Task: estimate the HLE17 result for a neutral O monovacancy (site 1 of 3) in layered perovskite K2SrTa2O7 (supercell size: 24 atoms) (remark: doubtful: the moment doesn't fit the electron count, so bands are partly filled on this k-mesh).
Answer: net spin moment of the cell 1.25 μB and largest spin moment on one atom 0.141 μB